When N at a vacancy of Os near Os on Al's site in Al₃Os₂ [I4/mmm] (replacing one 2a Al atom) is calculated with DFT (r2SCAN) (remark: it's magnetic in only some functionals), the distance from the N defect atom to the nearest Os site of the perfect lattice is 1.29 Å.